## substitutional V on the Mo site in amorphous MoN, averaged over sites
r²SCAN results
remark: not checked against measurements; a learned potential made the glass; sites were chosen for an easy hop of the host's atom
energy barrier for hopping into an adjacent Mo vacancy: 0.96 eV